| Compound | Space group | System | Method | Remark | Result |
|---|---|---|---|---|---|
| Co2NiAg | I4/mmm | (100) surface, 3.6 Å film | PET-OMat-S (machine-learned potential) | - | surface energy γ 1.4 J/m² |
| La3CoBi | I4/mcm | - | r2SCAN | - | a-axis lattice constant 7.579 Å; unit-cell parameter c 10.55 Å; calculated density 7.506 g/cc; ⟨dNN⟩ 2.765 Å; separation of the closest pair of atoms 2.475 Å |
| YSc5InN7 | Cm | - | HSE06 | - | theoretical largest eigenvalue gap in the neighborhood of the Fermi level 1.574 eV; theoretical ε(lowest unoccupied) − ε(highest occupied) 1.574 eV |
| HfZrSSe3 | Cm | nanosheet, 2 ML | r²SCAN+D3(BJ) | doubtful | valence band maximum below the vacuum level 6.0 eV |